DFT results

| Compound | Space group | Case | Theory | ⟨d(Al–O)⟩ over 6 O neighbors of the defect Al [Å] |
|---|---|---|---|---|
| bixbyite In2O3 | Ia-3 | Al on In's site, charge 0, S6 symmetry | PBEsol at r2SCAN's lattice | 1.987 |